{"compound": "wurtzite GaN", "space_group": "P63mc", "system": "Sc on Ga's site next to interstitial N, charge +1, spin 1, about Cs symmetry, nucleus: Ga with 4 N at 1.90 to 1.98 Å, 2.71 Å from the atom with the most spin, mean of 2 alike", "method": "HSE06 hybrid DFT", "remark": "the isotropic part lacks core polarization", "gallium-69 hyperfine parameter along the principal axis of weakest coupling [MHz]": 43.7, "gallium-69 hyperfine parameter along the principal axis of second-strongest coupling [MHz]": 43.9, "largest-magnitude principal value of the ⁶⁹Ga hyperfine tensor [MHz]": 78.6}